Calculations on triclinic MnGa₂SeS₃ [P1] with r2SCAN and HSE06 yield a highest polar longitudinal frequency of 383 cm-1. Calculations on tetragonal Ba₂CuTeO₆ [I4/mmm] with r2SCAN and HSE06 yield a highest polar longitudinal frequency of 712 cm-1. With r2SCAN and HSE06, we obtain for TlCu2O2 [Imma] a highest polar longitudinal frequency of 665 cm-1. Calculations on orthorhombic DyCo(CN)₆·4H₂O [Cmcm] with r2SCAN and r2SCAN+rVV10 yield a highest polar longitudinal frequency of 3751 cm-1. Calculations on tetragonal K₂SrV₄O₁₂ [P4/nbm] with r2SCAN meta-GGA yield a highest polar longitudinal frequency of 1023 cm-1. Calculations on HgCd2O3 [R-3m] with r2SCAN meta-GGA yield a highest polar longitudinal frequency of 714 cm-1. With r2SCAN and HSE06, we obtain for triclinic AgPdF₆ [P1̄] a highest polar longitudinal frequency of 647 cm-1. With r2SCAN and r2SCAN+rVV10, we obtain for orthorhombic GaAlP₂S₈ [P222] a highest polar longitudinal frequency of 597 cm-1. With r2SCAN+U and HSE06, we obtain for monoclinic bismuth iron molybdate a highest polar longitudinal frequency of 909 cm-1. Calculations on tetragonal Ba₄SbAsO [I4mm] with r2SCAN and r2SCAN+rVV10 yield a highest polar longitudinal frequency of 288 cm-1. Calculations on Sr2EuSbO6 [P21/c] with r2SCAN and HSE06 yield a highest polar longitudinal frequency of 706 cm-1. Calculations on monoclinic Mn(SeO₄)₂ [C2/m] with r2SCAN+rVV10 and HSE06 yield a highest polar longitudinal frequency of 1036 cm-1. Calculations on tetragonal C₂H₃InO₅ [I4̄2d] with r2SCAN and r2SCAN+rVV10 yield a highest polar longitudinal frequency of 3627 cm-1. Calculations on BiScS2 [P1] with r2SCAN and r2SCAN+rVV10 yield a highest polar longitudinal frequency of 384 cm-1. Calculations on Ba(OH)Br [Pnma] with r2SCAN meta-GGA yield a highest polar longitudinal frequency of 3789 cm-1. Calculations on Mg4Sb2O [I4/mmm] with r2SCAN meta-GGA yield a highest polar longitudinal frequency of 429 cm-1.